Computed values

When the reaction Ru(EtCp)(NC4H4) → C11H12NRu* + H* (by C-H scission; Ru(EtCp)(NC4H4) = (ethylcyclopentadienyl)(pyrrolyl)ruthenium) at a full inhibitor layer of butanethiol (bound by BuSH → C4H9S* + ½ H2; 5.7 per nm²), less one molecule per cell, on clean Ru(0001) (in-plane cell area 1.57 nm², pressure of the gas 10 Pa) is calculated with transition-state theory on r2SCAN+rVV10 (remark: not checked against measurements; an unconfirmed saddle; with estimated vibrations), the E$_{a}$(from adsorbed state, 250 °C) in the Arrhenius rate law is 1.02 eV, the log10 of the pre-exponential factor for the reaction from the adsorbed state in s⁻¹ at 250 °C is 12.6, the log10 of the rate constant from the adsorbed state in s⁻¹ at 250 °C is 2.8, the log10(k$_{rev}$/s⁻¹) at 250 °C is 3.9 and the log10 γ (γ = reaction probability per collision) at 250 °C is -10.0.

When the reaction RuCp2 → C10H9Ru* + H* (by C-H scission, on the surface's metal atoms; RuCp2 = bis(cyclopentadienyl)ruthenium) at a full inhibitor layer of butanethiol (bound by BuSH → C4H9S* + ½ H2; 5.6 per nm²) on clean TiN(100) surface (in-plane cell area 1.78 nm², pressure of the gas 10 Pa) is calculated with transition-state theory on r2SCAN+rVV10 (remark: not checked against measurements; from a constrained structure, not a true saddle; the inhibitors move aside, over an unknown barrier; the reference layer relaxed to a lower form; with estimated vibrations), the E$_{a}$(from adsorbed state, 250 °C) in the Arrhenius rate law is 5.83 eV, the log10 of the pre-exponential factor for the reaction from the adsorbed state in s⁻¹ at 250 °C is 12.8, the log10 of the rate constant from the adsorbed state in s⁻¹ at 250 °C is -43.4 and the log10 γ (γ = reaction probability per collision) at 250 °C is -56.3.

We ran transition-state theory on optB88-vdW//r2SCAN+rVV10 on the reaction Ru(C5H5)(CO)2* + H2 → RuH(C5H5)(CO)2* + H* (with that H on an atom that held the fragment, and then RuC7H6O2 leaves to the gas) on amorphous SiO2 with 4.1 OH per nm², carrying the product of O-H* + RuCpEt(CO)2 → O-Ru(C5H5)(CO)2* + C2H6 (in-plane cell area 1.45 nm², pressure of the gas 10 Pa) (remark: not checked against measurements; one patch of a glass that a learned potential made; the precursor's own reaction is doubtful; the slab has a lower form) and found that its E$_{a}$(from adsorbed state, 250 °C) in the Arrhenius rate law is 1.13 eV, its log10 of the rate constant from the adsorbed state in s⁻¹ at 250 °C is 1.1, its log10(k$_{rev}$/s⁻¹) at 250 °C is 0.7, its Arrhenius activation energy for product desorption into the gas phase at 250 °C is 1.00 eV, its log10 k in s⁻¹ for the product desorption step at 250 °C is 8.9 and its log10 γ (γ = reaction probability per collision) at 250 °C is -12.0.

When the reaction AlEt3 → AlEt2* + Et* (AlEt3 = triethylaluminium) at a full inhibitor layer of (dimethylamino)trimethylsilane (bound by SiMe3(NMe2) → SiC5H14N* + ½ H2; 2.0 per nm²) on bare Mo(110) (1.54 nm² cell, gas at 10 Pa) is calculated with transition-state theory on optB88-vdW//r2SCAN+rVV10 (remark: not checked against measurements; the inhibitors move aside, over an unknown barrier; with estimated vibrations), the E$_{a}$(from adsorbed state, 250 °C) in the Arrhenius rate law is 0.23 eV, the log10 of the rate constant from the adsorbed state in s⁻¹ at 250 °C is 10.8, the log10(k$_{rev}$/s⁻¹) at 250 °C is 4.4 and the log10 γ (γ = reaction probability per collision) at 250 °C is -2.7.

When the reaction O-H* + Hf(MeCp)2Me(OMe) → O-Hf(MeCp)2(OMe)* + CH4 (Hf(MeCp)2Me(OMe) = methoxo(methyl)bis(methylcyclopentadienyl)hafnium) on amorphous HfO$_{2}$ film surface with an areal OH density of 6.7/nm² (in-plane cell area 1.19 nm², pressure of the gas 10 Pa) is calculated with transition-state theory on optB88-vdW//r2SCAN+rVV10 (remark: r2SCAN+rVV10 missed its lab check on sticking probabilities; a lower path may exist; one patch of a glass that a learned potential made; with estimated vibrations), the E$_{a}$(from adsorbed state, 250 °C) in the Arrhenius rate law is 0.97 eV, the log10 of the rate constant from the adsorbed state in s⁻¹ at 250 °C is 1.3, the log10(k$_{rev}$/s⁻¹) at 250 °C is -9.2 and the log10 γ (γ = reaction probability per collision) at 250 °C is -2.5.

When the reaction [C5H14NSi]* + HfCp2Me2 → Me* + [C5H14NSi]Hf(C5H5)2Me* (HfCp2Me2 = bis(cyclopentadienyl)dimethylhafnium) at a full inhibitor layer of (dimethylamino)trimethylsilane (bound by SiMe3(NMe2) → SiC5H14N* + ½ H2; 2.0 per nm²) on clean W(110) (in-plane cell area 1.48 nm², pressure of the gas 10 Pa) is calculated with transition-state theory on rev-vdW-DF2//r2SCAN+rVV10 (remark: not checked against measurements; from a constrained structure, not a true saddle; with estimated vibrations), the E$_{a}$(from adsorbed state, 250 °C) in the Arrhenius rate law is 1.78 eV, the log10 of the rate constant from the adsorbed state in s⁻¹ at 250 °C is -7.2 and the base-10 logarithm of the per-site forward rate in s⁻¹ at 250 °C, assuming no reverse reaction is -16.4.

We ran transition-state theory on r2SCAN+rVV10 on the reaction Mo(CO)6 → Mo(CO)5* + CO at a full inhibitor layer of trichloro(propyl)silane (bound by Si(nPr)Cl3 + H* → SiC3H7Cl2* + HCl; 2.6 per nm²) on amorphous Si3N4 with 4.3 NH2 and 4.3 NH per nm² (1.16 nm² cell, gas at 10 Pa) (remark: not checked against measurements; its edge-sharing tetrahedra may be unusually reactive; one patch of a glass that a learned potential made; the slab has a lower form; with estimated vibrations) and found that its E$_{a}$(from adsorbed state, 250 °C) in the Arrhenius rate law is 2.37 eV, its log10 of the pre-exponential factor for the reaction from the adsorbed state in s⁻¹ at 250 °C is 12.2, its log10 of the rate constant from the adsorbed state in s⁻¹ at 250 °C is -10.6, its log10(k$_{rev}$/s⁻¹) at 250 °C is 5.3 and its log10 γ (γ = reaction probability per collision) at 250 °C is -22.3.

We ran transition-state theory on r2SCAN+rVV10 on the reaction O-H* + MoCl5 → O-MoCl4* + HCl at a full inhibitor layer of butanoic acid (bound by nPrCOOH + OH* → C4H7O2* + H2O; 4.5 per nm²), less one molecule per cell, on amorphous Al$_{2}$O$_{3}$ film surface with an areal OH density of 7.2/nm² (in-plane cell area 1.11 nm², pressure of the gas 10 Pa) (remark: not checked against measurements; an unconfirmed saddle; one patch of a glass that a learned potential made; the reference layer relaxed to a lower form; the slab has a lower form; with estimated vibrations) and found that its E$_{a}$(from adsorbed state, 400 °C) in the Arrhenius rate law is 1.93 eV, its log10 of the pre-exponential factor for the reaction from the adsorbed state in s⁻¹ at 400 °C is 13.2, its log10 of the rate constant from the adsorbed state in s⁻¹ at 400 °C is -1.2 and its log10 γ (γ = reaction probability per collision) at 400 °C is -7.5.

We ran transition-state theory on rev-vdW-DF2//r2SCAN+rVV10 on the reaction O-H* + butanal → O-(butanal·H)* on amorphous MoO$_{3}$ with 4.1 OH/nm² (model of the native oxide on Mo) (in-plane cell area 1.46 nm², pressure of the gas 10 Pa) (remark: this method missed its lab check on sticking probabilities; an upper limit; from a constrained structure, not a true saddle; one patch of a glass that a learned potential made; with estimated vibrations) and found that its E$_{a}$(from adsorbed state, 250 °C) in the Arrhenius rate law is 0.52 eV, its log10 of the rate constant from the adsorbed state in s⁻¹ at 250 °C is 6.8, its log10(k$_{rev}$/s⁻¹) at 250 °C is 7.7 and its base-10 logarithm of the per-site forward rate in s⁻¹ at 250 °C, assuming no reverse reaction is 1.9.

We ran transition-state theory on ωB97M-V//r2SCAN+rVV10 on the reaction N-H* + MoO2Cl2 → N-MoO2Cl* + HCl on AlN(0001) with 75% of the surface Al atoms bearing NH$_{2}$ and 25% bearing NH$_{3}$ (in-plane cell area 1.00 nm², pressure of the gas 10 Pa) (remark: r2SCAN+rVV10 missed its lab check on sticking probabilities; a higher saddle may lie on the way; a lower path may exist; includes a surface proton's move; other bonds change too; the polar slab has an unscreened field; the saddle may be that of another motion) and found that its E$_{a}$(from adsorbed state, 250 °C) in the Arrhenius rate law is 0.65 eV and its log10 of the rate constant from the adsorbed state in s⁻¹ at 250 °C is 7.1.

We ran transition-state theory on rev-vdW-DF2//r2SCAN+rVV10 on the reaction AcOH → OAc* + H* (by O-H scission; AcOH = acetic acid) on clean Pt(111) (in-plane cell area 1.07 nm², pressure of the gas 10 Pa) (remark: this method missed its lab check on sticking probabilities; its electronic state is in doubt) and found that its E$_{a}$(from adsorbed state, 250 °C) in the Arrhenius rate law is 0.48 eV, its log10 of the rate constant from the adsorbed state in s⁻¹ at 250 °C is 7.8, its log10(k$_{rev}$/s⁻¹) at 250 °C is 8.3 and its log10 γ (γ = reaction probability per collision) at 250 °C is -3.0.

We ran transition-state theory on rev-vdW-DF2//r2SCAN+rVV10 on the reaction HfCl4 → HfCl3* + Cl* at a full inhibitor layer of ethanol (bound by EtOH → C2H5O* + ½ H2; 5.4 per nm²) on clean Co(0001) (in-plane cell area 1.47 nm², pressure of the gas 10 Pa) (remark: not checked against measurements; from a constrained structure, not a true saddle; the inhibitors move aside, over an unknown barrier; the top may be a constrained point on the way into the layer; with estimated vibrations) and found that its E$_{a}$(from adsorbed state, 250 °C) in the Arrhenius rate law is 0.60 eV, its log10 of the rate constant from the adsorbed state in s⁻¹ at 250 °C is 6.3, its log10(k$_{rev}$/s⁻¹) at 250 °C is 4.6 and its base-10 logarithm of the per-site forward rate in s⁻¹ at 250 °C, assuming no reverse reaction is -4.0.